DFT results

- L12-ordered Pt3Cu, neutral Pt monovacancy (V_{Pt}): r2SCAN with the RPA's correction RPA-corrected platinum vacancy formation energy 1.68 eV
- L12 Pt3Sn, neutral Pt monovacancy (V_{Pt}): r2SCAN with the RPA's correction RPA-corrected platinum vacancy formation energy 0.97 eV
- L1₁-ordered PtCu, neutral Pt monovacancy (V_{Pt}): r2SCAN with the RPA's correction RPA-corrected platinum vacancy formation energy 1.94 eV